Ba2IrO4 [C2] | r²SCAN | net magnetic moment 0.00 μB per atom
Co3NiGe4 [Pm, no. 6] | r²SCAN | shear modulus 90 GPa | Young's modulus 226 GPa
NaCa2Mg8Rh4 [I4/mmm, no. 139], (110) slab | r²SCAN | surface energy 0.93 J/m²
Er3RhB4 [Pmmm, no. 47] | r²SCAN | density 9.88 g/cm³ | energy above competing phases 77 meV/atom | states at Fermi level 0.26 per eV per atom
CsRbBa3PtHfTa2O13 [Cmcm, no. 63] | r2SCAN+rVV10 | net magnetic moment 0.00 μB per atom
PtGe3O8 [P-421m, no. 113] | an optimally tuned hybrid (PBE-based, with a spin-orbit correction) | theoretical excess of the least direct gap over the band gap, by the optimally tuned hybrid 0.08 eV
Ca2BeSb2 [I-42d] | HSE06 | theoretical band gap 0.74 eV
eulytite (bismuth orthosilicate) | r2SCAN+rVV10 | shear modulus 58 GPa | Young's modulus 137 GPa
InSb3O6(PO4)2 [R-3m] | rev-vdW-DF2 | density 4.73 g/cm³ | energy above competing phases 23 meV/atom
CaSi7N10 [Pc, no. 7] | r²SCAN | formation energy -1.28 eV per atom
InAlO3 [R3m, no. 160] | HSE06 | theoretical least direct gap 4.18 eV | theoretical band gap with spin-orbit coupling 3.93 eV
MgGa2Te2Se2 [P-3m1, no. 164] | r2SCAN+rVV10 | volume 27.6 Å³ per atom